{"formula": "LiSnN", "sg": "P63mc", "xc": "the RPA on parting layers (on PBEsol's orbitals, with r²SCAN+rVV10's spacing and relaxation)", "exfoliation energy in the random phase approximation [meV/Å²]": 60.9}
{"formula": "GaTeI", "sg": "P3m1", "xc": "the RPA on parting layers (on PBEsol's orbitals, with r²SCAN+D4's spacing and relaxation)", "exfoliation energy in the random phase approximation [meV/Å²]": 13.4}
{"formula": "3R-WS2", "sg": "R3m", "xc": "the RPA on parting layers (on PBEsol's orbitals, with vdW-DF3-opt2's spacing and relaxation)", "exfoliation energy in the random phase approximation [meV/Å²]": 21.9}
{"formula": "Na2MoO2F4·H2O", "sg": "P212121", "xc": "the RPA on parting layers (on PBEsol's orbitals, with r²SCAN+rVV10's spacing and relaxation)", "exfoliation energy in the random phase approximation [meV/Å²]": 14.9}
{"formula": "alpha-germanium selenide", "xc": "the RPA on parting layers (on PBEsol's orbitals, with r²SCAN+D4's spacing and relaxation)", "exfoliation energy in the random phase approximation [meV/Å²]": 28.5}
{"formula": "TiP2O6F2", "sg": "P-3m1", "xc": "the RPA on parting layers (on PBEsol's orbitals, with r²SCAN+D4's spacing and relaxation)", "exfoliation energy in the random phase approximation [meV/Å²]": 10.3}
{"formula": "CdP2O6N2H6", "sg": "P-3", "xc": "the RPA on parting layers (on PBEsol's orbitals, with r²SCAN+D4's spacing and relaxation)", "exfoliation energy in the random phase approximation [meV/Å²]": 95.8}
{"formula": "AlSiS3", "sg": "R-3", "xc": "the RPA on parting layers (on PBEsol's orbitals, with optB86b-vdW's spacing and relaxation)", "exfoliation energy in the random phase approximation [meV/Å²]": 15.7}
{"formula": "LaBiOS2", "sg": "C2/m", "xc": "the RPA on parting layers (on PBEsol's orbitals, with r²SCAN+D4's spacing and relaxation)", "exfoliation energy in the random phase approximation [meV/Å²]": 27.8}
{"formula": "AlO(OH)", "sg": "Cmc21", "xc": "the RPA on parting layers (on PBEsol's orbitals, with r²SCAN+rVV10's spacing and relaxation)", "exfoliation energy in the random phase approximation [meV/Å²]": 38.3}
{"formula": "AlWO3(OH)3", "sg": "P63", "xc": "the RPA on parting layers (on PBEsol's orbitals, with r²SCAN+rVV10's spacing and relaxation)", "exfoliation energy in the random phase approximation [meV/Å²]": 49.0}
{"formula": "NaGeO(OH)3", "sg": "R-3", "xc": "the RPA on parting layers (on PBEsol's orbitals, with r²SCAN+rVV10's spacing and relaxation)", "exfoliation energy in the random phase approximation [meV/Å²]": 130.5}
{"formula": "Ge2S3", "sg": "R-3", "xc": "the RPA on parting layers (on PBEsol's orbitals, with optB86b-vdW's spacing and relaxation)", "exfoliation energy in the random phase approximation [meV/Å²]": 13.1}
{"formula": "Bi2OS2", "sg": "Cmcm", "xc": "the RPA on parting layers (on PBEsol's orbitals, with r²SCAN+D4's spacing and relaxation)", "exfoliation energy in the random phase approximation [meV/Å²]": 32.9}
{"formula": "NaSiO(OH)3", "sg": "R-3", "xc": "the RPA on parting layers (on PBEsol's orbitals, with r²SCAN+rVV10's spacing and relaxation)", "exfoliation energy in the random phase approximation [meV/Å²]": 144.5}
{"formula": "WONH", "sg": "P3m1", "xc": "the RPA on parting layers (on PBEsol's orbitals, with r²SCAN+rVV10's spacing and relaxation)", "exfoliation energy in the random phase approximation [meV/Å²]": 68.1}